ZrTi2N3 (P-3m1), neutral Zr vacancy, 48-atom cell, from the pure elements by HSE06 hybrid DFT (remark: doubtful: it includes the strain energy of another functional's geometry) => E_form 2.68 eV
tetragonal Sr2PtNSb (P4/mmm), point defect Va_Sb^{0}, 30 atoms per supercell, pure elements as reference by DFT (PBEsol) => E_form 1.26 eV
trigonal Mn2RuC6N6 (P-31m), point defect Va_Mn^{0}, 30 atoms per supercell, pure elements as reference by r2SCAN+rVV10 (remark: doubtful: it includes the strain energy of another functional's geometry) => E_form 3.93 eV
YSc3In2N6 (P3m1), neutral F interstitial, 48-atom cell, from the pure elements by r2SCAN meta-GGA => E_form 0.04 eV
orthorhombic InAlB2P4 (Pmm2), point defect In_Al^{0}, 32 atoms per supercell, pure elements as reference by PET-OMat-S (machine-learned potential) => E_form 1.32 eV
tetragonal V3W3N4 (P4mm), point defect Va_V^{0} (site 2 of 3), 40 atoms per supercell, pure elements as reference by r2SCAN-L (remark: doubtful: it includes the strain energy of another functional's geometry) => E_form 2.14 eV
triclinic Hf3Zr5N8 (P-1), point defect Va_N^{0} (site 2 of 4), 32 atoms per supercell, pure elements as reference by HSE06 hybrid DFT (remark: doubtful: it includes the strain energy of another functional's geometry) => E_form 3.25 eV
rhombohedral Y8GeSe3S3 (R-3m), point defect Va_Y^{0} (5-fold site), 30 atoms per supercell, pure elements as reference by HSE06 hybrid DFT (remark: doubtful: it includes the strain energy of another functional's geometry) => E_form 2.34 eV
orthorhombic Zr3TiN4 (Cmmm), point defect N_i^{0}, 32 atoms per supercell, pure elements as reference by DFT (PBEsol) => E_form 2.59 eV
hexagonal Hf3AlN2 (P6_3/mmc), point defect Hf_Al^{0}, 48 atoms per supercell, pure elements as reference by r2SCAN+D3(BJ)-ATM => E_form 0.53 eV
hexagonal Hf6RuAl2 (P-62m), point defect Ru_Al^{0}, 27 atoms per supercell, pure elements as reference by MS-PBEl (remark: doubtful: it includes the strain energy of another functional's geometry) => E_form 0.53 eV
rhombohedral LaHfP2 (R-3m), point defect B_i^{0}, 28 atoms per supercell, pure elements as reference by r2SCAN meta-GGA => E_form 2.00 eV
rhombohedral Ti2Si2MoC5 (R3m), point defect Ti_Si^{0} (site 2 of 2), 40 atoms per supercell, pure elements as reference by DFT (PBEsol) => E_form 0.20 eV
orthorhombic IrCo3Si2 (Pmc2_1), point defect O_i^{0}, 24 atoms per supercell, pure elements as reference by HSE06 hybrid DFT (remark: doubtful: it includes the strain energy of another functional's geometry) => E_form 2.10 eV
trigonal In3GaAs4 (P3m1), point defect In_As^{0} (site 1 of 4), 32 atoms per supercell, pure elements as reference by PET-OMAD-S (machine-learned potential) => E_form 1.94 eV
triclinic Sr3PdGa3 (P-1), point defect Va_Ga^{0} (next to 1 Ga and 1 Pd), 28 atoms per supercell, pure elements as reference by PET-OMAD-S (machine-learned potential) => E_form 1.07 eV
Cd3Zn2Se4Te (Imm2), neutral Te-on-Cd antisite (next to 2 Se and 2 Te), 30-atom cell, from the pure elements by PET-OMat-S (machine-learned potential) => E_form 2.16 eV
trigonal Ga7AlSe6S2 (P3m1), point defect Va_Ga^{0} (site 4 of 7), 48 atoms per supercell, pure elements as reference by HSE06+D3(BJ) (remark: doubtful: it includes the strain energy of another functional's geometry) => E_form 3.36 eV
tetragonal LaZr2Ga2 (I4/mmm), point defect Ga_Zr^{0}, 25 atoms per supercell, pure elements as reference by r2SCAN meta-GGA => E_form -0.59 eV
monoclinic Au2AgTe4 (C2/c), point defect N_i^{0}, 28 atoms per supercell, pure elements as reference by optPBE-vdW (remark: doubtful: it includes the strain energy of another functional's geometry) => E_form 2.19 eV
HfTaSe3Te (P3m1), neutral Se vacancy (site 1 of 3), 24-atom cell, from the pure elements by r2SCAN meta-GGA (remark: doubtful: it includes the strain energy of another functional's geometry) => E_form 3.94 eV
Hf2Pd (Fd-3m), neutral Pd interstitial, 24-atom cell, Hf-rich by PET-MAD-S 1.6 (machine-learned potential) => E_form 1.73 eV
orthorhombic Ga5AlN6 (C222), point defect Va_N^{0} (next to 4 Ga), 24 atoms per supercell, pure elements as reference by DFT (PBEsol) => E_form 3.57 eV
orthorhombic B4P3Sb (Amm2), point defect Va_P^{0} (site 1 of 2), 64 atoms per supercell, pure elements as reference by HSE06 hybrid DFT (remark: doubtful: it includes the strain energy of another functional's geometry) => E_form 2.73 eV